Computed values

compound, symmetry, theory, modulus of rigidity [GPa], elastic modulus [GPa]
triclinic GeSi7, P1, r²SCAN, 67, 163
orthorhombic HfIrZn, Cmcm, r²SCAN, 79, 206
monoclinic YCl3 (yttrium chloride), C2/m, r²SCAN+rVV10, 6, 16
AgCdAlTe3, C2221, r²SCAN+rVV10, 16, 42